According to r²SCAN, monoclinic InLaCa<sub>2</sub>Se<sub>3</sub>S (space group #6) has a Debye temperature (elastic) of 252.0 K.
At the r²SCAN level, Pd6AgAl2 (space group Fmmm) shows a Debye temperature (elastic) of 292.6 K.